Relaxed structures from a DFT study of the aqueous oxidation of the Si-Si bond of SiH2(NH2)-SiH3 (a cluster model of silicon-rich nitride) by peracetic acid; 3 further explicit waters, multistep oxidation

They can include metastable forms and fragments. Learned potentials proposed many of the starting structures.

The reactants' complex (2 C, 17 H, 1 N, 6 O and 2 Si atoms, singlet), relaxed in B3LYP-D4 in a continuum of water:
28
pbc="F F F"
N -1.738 0.198 0.411
Si -1.951 -1.346 -0.547
Si -0.787 -1.21 -2.584
O 0.646 1.526 0.472
O 1.854 1.007 -0.107
C 1.877 -0.317 -0.256
C 3.163 -0.786 -0.872
O 0.951 -1.049 0.064
O -1.773 -0.141 3.218
O 0.74 0.902 3.06
O -0.396 2.983 -1.543
H -1.902 0.043 1.436
H -0.753 0.595 0.349
H -1.507 -2.434 0.345
H -3.419 -1.437 -0.736
H -1.751 -1.272 -3.712
H -0.048 0.075 -2.652
H 0.161 -2.344 -2.698
H -2.379 0.942 0.11
H 3.874 0.035 -1.025
H 3.607 -1.552 -0.219
H 2.928 -1.259 -1.838
H -1.7 -1.071 3.479
H -0.848 0.216 3.266
H 0.895 1.715 3.562
H 0.745 1.178 2.096
H 0.003 2.447 -0.805
H -0.491 2.354 -2.274

The products' complex (2 C, 17 H, 1 N, 6 O and 2 Si atoms, singlet), relaxed in B3LYP-D4 in a continuum of water:
28
pbc="F F F"
N -3.12 0.963 0.434
Si -1.177 1.362 0.472
Si 0.044 -1.08 2.088
O -0.967 -0.016 1.365
O 0.629 1.818 0.497
C 1.588 1.165 -0.084
C 2.95 1.793 0.019
O 1.406 0.083 -0.671
O -3.059 -1.679 -0.829
O 3.384 -1.477 -1.803
O -0.481 -1.604 -1.796
H -3.649 1.668 -0.091
H -3.535 0.915 1.37
H -1.45 2.628 1.18
H -1.181 1.31 -1.005
H 0.241 -2.269 1.225
H -0.582 -1.509 3.363
H 1.362 -0.466 2.387
H -3.277 0.047 -0.024
H 3.693 1.226 -0.554
H 2.906 2.833 -0.339
H 3.245 1.825 1.08
H -3.621 -1.848 -1.6
H -2.137 -1.661 -1.186
H 3.999 -1.709 -1.092
H 2.721 -0.888 -1.374
H 0.119 -0.964 -1.352
H -0.05 -2.465 -1.681

An intermediate (2 C, 17 H, 1 N, 6 O and 2 Si atoms, singlet), relaxed in B3LYP-D4 in a continuum of water:
28
pbc="F F F"
N -3.128 -0.363 2.131
Si -1.217 -0.206 1.33
Si -1.812 -1.72 -0.37
O 0.461 0.217 0.698
O 1.337 -0.919 0.75
C 1.985 -1.133 -0.408
C 2.897 -2.317 -0.302
O 1.832 -0.448 -1.402
O 0.628 3.79 -1.333
O -0.231 1.31 -2.137
O 1.809 2.659 0.965
H -3.203 0.225 2.968
H -3.867 -0.05 1.493
H -1.495 1.244 1.182
H -0.726 -0.76 2.615
H -2.794 -1.082 -1.289
H -0.655 -2.177 -1.181
H -2.474 -2.922 0.21
H -3.372 -1.316 2.424
H 3.905 -2.011 -0.62
H 2.928 -2.725 0.715
H 2.538 -3.087 -1.002
H 1.278 4.112 -1.976
H 0.317 2.923 -1.696
H 0.438 0.689 -1.774
H -0.206 1.168 -3.096
H 1.447 3.122 0.177
H 1.378 1.778 0.929

The products' complex (2 C, 17 H, 1 N, 6 O and 2 Si atoms, singlet), relaxed in B3LYP-D4 in a continuum of water:
28
pbc="F F F"
N -3.126 0.974 0.408
Si -1.179 1.351 0.465
Si -0.003 -1.084 2.124
O -0.996 -0.017 1.378
O 0.633 1.785 0.51
C 1.59 1.118 -0.056
C 2.958 1.733 0.057
O 1.403 0.034 -0.639
O -3.071 -1.684 -0.818
O 3.39 -1.489 -1.791
O -0.484 -1.65 -1.764
H -3.64 1.676 -0.134
H -3.553 0.944 1.34
H -1.446 2.629 1.152
H -1.164 1.279 -1.011
H 0.185 -2.286 1.279
H -0.643 -1.487 3.4
H 1.32 -0.481 2.423
H -3.287 0.052 -0.037
H 3.702 1.15 -0.498
H 2.93 2.768 -0.316
H 3.239 1.776 1.121
H -3.628 -1.874 -1.587
H -2.146 -1.68 -1.168
H 4.245 -1.111 -1.539
H 2.724 -0.903 -1.361
H 0.116 -1.009 -1.32
H -0.07 -2.514 -1.617

A reactant or product on its own (7 H, 1 N, 1 O and 2 Si atoms, singlet), relaxed in B3LYP-D4 in a continuum of water:
11
pbc="F F F"
N -1.968 -0.183 0.478
Si -0.428 -0.26 1.208
O 0.828 0.326 0.304
Si 1.545 0.34 -1.175
H -2.249 -0.861 -0.229
H -2.444 0.707 0.339
H -0.144 -1.684 1.496
H -0.444 0.568 2.432
H 2.105 -0.999 -1.487
H 2.638 1.339 -1.146
H 0.56 0.709 -2.222
